DFT results

| compound | space group | system | theory | 4-phonon to total scattering rate ratio for heat-carrying modes (phonon BTE, r2SCAN, 300 K) [%] | Λ50 at 300 K (phonon BTE, r2SCAN) [nm] |
|---|---|---|---|---|---|
| CaBr2 | Pbcn | temperature: 300 | r2SCAN+rVV10 | 21 | 5.6 |